r2SCAN+rVV10 predicts that Bi2Cu2O5 (bismuth copper oxide) (#27) has a density of 8.58 g/cm³, an energy above competing phases of 45 meV/atom and a cohesive energy of 4.15 eV/atom.
HSE gives Fe2GeO5 (#58) a calculated least direct gap of 3.67 eV, a density of 4.41 g/cm³ and an energy above competing phases of 36 meV/atom.
PBEsol+U+V predicts that CoFeSc2GaO7 (P63mc) (element: Fe) has a mean U by linear response of 6.25 eV, a mean V to the ligands by linear response of 1.26 eV and a d share of the valence-band top by PBEsol+U+V of 20 %.
r2SCAN+rVV10 predicts that NiCu2GeP4 (#14) has a density of 5.40 g/cm³, an energy above competing phases of 80 meV/atom, a cohesive energy of 4.09 eV/atom and a states at Fermi level of 0.27 per eV per atom.
r2SCAN+rVV10 predicts that full-Heusler Li2TlBi has a shear modulus of 23 GPa and a Young's modulus of 57 GPa.
r²SCAN gives Pt2Au2ZrO5 (platinum gold zirconium oxide) (#6) a volume of 13 Å³/atom.
r2SCAN+rVV10 gives ZrCO4 (#2) a density of 3.72 g/cm³, an energy above competing phases of 50 meV/atom and a cohesive energy of 6.72 eV/atom.
r2SCAN+rVV10 predicts that Rh3SbTe5 (#31) has an energy of formation of -0.5 eV/atom.
r²SCAN predicts that In6Si2O7 (#147) has a volume of 19 Å³/atom.
r2SCAN+rVV10 predicts that Mg3Fe2Ga4Te12 (magnesium iron gallium telluride) (#121) has a volume of 31 Å³/atom.
r²SCAN gives SrV3NSe4 (Amm2) a density of 4.92 g/cm³, an energy above competing phases of 266 meV/atom and a cohesive energy of 4.53 eV/atom.
r2SCAN+U predicts that GeMoO4 (#109) has a bulk modulus of 247 GPa.
r2SCAN+rVV10 gives Pb5O4 (lead oxide) (#85) an energy of formation of -1.0 eV/atom.
r²SCAN predicts that Li2Ru2Ge2B (Cmcm) has an energy of formation of -0.2 eV/atom.
r²SCAN gives ZnFe2S4 (zinc iron sulfide) (#7) a density of 3.47 g/cm³, an energy above competing phases of 52 meV/atom and a cohesive energy of 3.85 eV/atom.
HSE predicts that K14(Se3)(PO4)4 (#1) has a calculated band gap of 2.0 eV.